{"formula": "Sr2ZrIr4Ge3", "sg": "P-4m2", "xc": "DFT-r2SCAN", "heat of formation [eV atom⁻¹]": -0.73}
{"formula": "CaCr6Ge6", "sg": "Amm2", "xc": "DFT-r2SCAN", "heat of formation [eV atom⁻¹]": -0.14}
{"formula": "Sr3Au2Sn3", "sg": "Cmcm", "xc": "DFT-r2SCAN", "heat of formation [eV atom⁻¹]": -0.78}
{"formula": "Ni4Pd5", "sg": "Immm", "xc": "DFT-r2SCAN", "heat of formation [eV atom⁻¹]": 0.01}